## HfCrTiN3 (Imm2)
SevenNet-0 (machine-learned potential) results
bulk modulus B0: 261 GPa

## orthorhombic WGeSi (No. 63), +0.8% strain applied along the [100] axis
WC results
remark: doubtful
N(E) within ~0.2 eV of EF: 0.150 states/eV per atom

## tetragonal Ru4Pt intermetallic (No. 139)
DFT-PBE results
frequency of the lowest Γ-point optical mode (negative values denote imaginary frequencies): 96.09 cm-1

## monoclinic ordered Zr0.5Ti0.5Si (No. 10)
DFT-PBEsol results
enthalpy of formation: -0.63 eV/atom

## ZrNb3Si2C6 (P3m1)
DFT-r2SCAN results
N(E) within ~0.4 eV of EF: 0.257 states/eV per atom

## orthorhombic ordered Mg1.5Cd0.5NI (No. 35), uniaxial strain ∥ [010]: +2.4%, transverse dimensions constant
DFT-PBEsol results
avg. NN distance rNN: 2.283 angstrom
shortest Mg nearest-neighbour distance: 2.057 angstrom
distance from Mg to its farthest first-shell neighbor: 2.067 angstrom

## orthorhombic palladium titanium germanide PdTiGe2 (No. 25)
DFT-PBE results
remark: doubtful: it includes the strain energy of another functional's geometry
enthalpy of formation: -0.37 eV/atom

## orthorhombic GeTeO4 (No. 65), at 10 gigapascals
DFT-PBEsol results
distance from Ge to its farthest first-shell neighbor: 1.941 angstrom
volumetric strain: -4.585 %

## orthorhombic cobalt nickel fluoride CoNiF4 (No. 65)
optB88-vdW results
remark: doubtful: it includes the strain energy of another functional's geometry
enthalpy of formation: -1.92 eV/atom

## cubic sodium chloride (NaCl) (No. 225), keeping the NaBr lattice
PBE0 results
calculated direct gap Eg,dir: 6.627 eV
observed: unstrained NaCl (rock-salt, Fm-3m): band gap 8.5 eV (approximate)

## monoclinic barium yttrium cobalt oxide Ba6Y2Co4O15 (No. 5)
PBE+U results
enthalpy of formation: -2.65 eV/atom

## trigonal Al3NP2 (No. 156), keeping the Ga3NP2 lattice
DFT-HSE06 results
calculated direct gap Eg,dir: 0.910 eV

## Ge7C (P3m1), +0.8% biaxial strain in the (0001) plane
DFT-PBEsol results
E_strain: 1.304 meV per atom
average in-plane normal stress (+ tensile, − compressive): 1.419 GPa

## monoclinic ordered Hf0.25Ti0.75O2 (No. 12), +0.75% strain applied along the [001] axis
DFT-PBE results
distance from Ti to its farthest first-shell neighbor: 2.047 angstrom
mean transverse strain ε_trans: -0.270 %

## TiPtSi (F-43m)
optB88-vdW results
bulk modulus B0: 165 GPa

## orthorhombic gallium scandium aluminum oxide GaScAl2O6 (No. 51), Pmma site ordering, fraction of unlike pairs = 67%
AM05 results
remark: doubtful: it includes the strain energy of another functional's geometry
relative energy vs. Imm2 ordering: 12.85 meV per atom

## orthorhombic ordered Sc0.75Al0.25N (No. 65), +2% strain applied along the [001] axis
DFT-r2SCAN results
remark: without LO-TO splitting
highest phonon wavenumber at q = 0 (without LO–TO splitting): 702 cm-1

## trigonal ordered Mg0.5Zn0.5Se (No. 156)
MACE-MPA-0 (machine-learned potential) results
Hill shear modulus: 20.58 GPa
E_VRH: 54.40 GPa
elastic constant C11: 80.19 GPa
elastic constant C12: 39.83 GPa
elastic constant C13: 31.14 GPa
elastic constant C33: 92.96 GPa

## monoclinic PtPd3Ge2Si2 (No. 6), at 2 gigapascals
DFT-r2SCAN results
unit-cell parameter a: 5.651 angstrom
unit cell dimension b: 3.551 angstrom
lattice constant c: 6.130 angstrom
mass density: 9.662 g cm⁻³
avg. NN distance rNN: 2.445 angstrom
shortest Pt nearest-neighbour distance: 2.403 angstrom

## rhombohedral strontium subnitride (Sr2N) (No. 166), +1.6% strain applied along the [0001] axis
WC results
average volume per atom: 28.3 Å³ per atom

## TiWCN (R3m)
DFT-PBE results
enthalpy of formation: -0.68 eV/atom

## cubic vanadium iron cobalt germanide VFeCoGe (No. 216), -1.5% strain applied along the [111] axis
PET-OMat-S (machine-learned potential) results
average volume per atom: 11.8 Å³ per atom

## hexagonal chromium nitride (CrN) (No. 194)
DFT-PBEsol results
mass density: 6.988 g cm⁻³
avg. NN distance rNN: 1.998 angstrom
unit-cell parameter a: 2.665 angstrom
lattice constant c: 5.099 angstrom
⟨d⟩ from the Cr site to its 6 NNs: 1.998 angstrom
observed: CrN (fcc, Fm-3m): density 6.12 g/cm³

## rutile GeO2 (P42/mnm), +2% biaxial strain in the (100) plane, other dimensions held
DFT-HSE06 results
calculated direct gap Eg,dir: 3.028 eV
observed: unstrained GeO2 (rutile, P42/mnm): band gap 4.68 eV